Simulation summary

- orthorhombic Pd₂Tl (Pnma), geometry optimized at the r²SCAN level, axis convention b < a < c: HSE06 ρ₀λ product along a (constant mean free path approximation) 28.8 ×10⁻¹⁶ Ω m², product of bulk resistivity and electron mean free path for current along b, with constant mean free path 12.5 ×10⁻¹⁶ Ω m², ρ₀λ product along c (constant mean free path approximation) 10.7 ×10⁻¹⁶ Ω m², resistivity × mean free path (constant MFP, based on direction-averaged conductivity) 14.4 ×10⁻¹⁶ Ω m²